The Niᵢ defect in 4H-SiC (P6₃mc) (4H polytype, charge +1, spin 1/2, about Cs symmetry, nucleus: Si with 4 C at 1.85 to 1.89 Å, 3.79 Å from the atom with the most spin, mean of 2 alike) was studied in r²SCAN on HSE06 geometries (remark: the isotropic part lacks core polarization), where its ²⁹Si isotropic hyperfine coupling constant equals -7.44 MHz and its A_dip(²⁹Si) (A∥ = A_iso + 2A_dip) equals -3.01 MHz.
The Nbᵢ defect in diamond cubic Si (charge +2, spin 3/2, about Td symmetry, nucleus: Si with 4 Si at 2.34 to 2.36 Å, 4.83 Å from the atom with the most spin, mean of 4 alike) was studied in DFT-HSE06 (remark: sensitive to the k-mesh; rough, as it's sensitive to the k-mesh; the isotropic part lacks core polarization), where its ²⁹Si isotropic hyperfine coupling constant equals -9.12 MHz and its A_dip(²⁹Si) (A∥ = A_iso + 2A_dip) equals -1.45 MHz.
The O_{N}–V_{N} pair in Si₂N₂O (Cmc2₁) (charge -1, spin 1/2, about C1 symmetry, nucleus: Si with 1 O at 1.70 Å, 1 N at 1.88 Å and 2 Si at 2.25 to 2.36 Å, with the most spin) was studied in r²SCAN on HSE06 geometries (remark: the isotropic part lacks core polarization), where its ²⁹Si isotropic hyperfine coupling constant equals -436 MHz and its A_dip(²⁹Si) (A∥ = A_iso + 2A_dip) equals -25.6 MHz.
Within r²SCAN on HSE06 geometries, the Cᵢ defect in β-Si₃N₄ (charge -1, spin 1/2, about Cs symmetry, nucleus: Si with 5 N at 1.76 to 1.94 Å, 1.9 Å from the atom with the most spin) (remark: the isotropic part lacks core polarization) is found to have a ²⁹Si isotropic hyperfine coupling constant of 24.3 MHz and an A_dip(²⁹Si) (A∥ = A_iso + 2A_dip) of 0.42 MHz.
The Ge_{Si}–Oᵢ pair in alpha-quartz SiO₂ (charge +1, spin 1/2, about C1 symmetry, nucleus: Si with 4 O at 1.57 to 1.76 Å, 2.47 Å from the atom with the most spin) was studied in DFT-HSE06 (remark: the isotropic part lacks core polarization), where its ²⁹Si isotropic hyperfine coupling constant equals 8.87 MHz and its A_dip(²⁹Si) (A∥ = A_iso + 2A_dip) equals -1.12 MHz.
Within DFT-HSE06, the Bᵢ defect in zinc-blende SiGe (an ordered alloy, charge 0, spin 1/2, about Cs symmetry, nucleus: Si with 1 B at 1.96 Å and 3 Ge at 2.38 to 2.47 Å, 2.92 Å from the atom with the most spin) (remark: this charge is never the stable one; the isotropic part lacks core polarization) is found to have a ²⁹Si isotropic hyperfine coupling constant of -60.2 MHz and an A_dip(²⁹Si) (A∥ = A_iso + 2A_dip) of -0.59 MHz.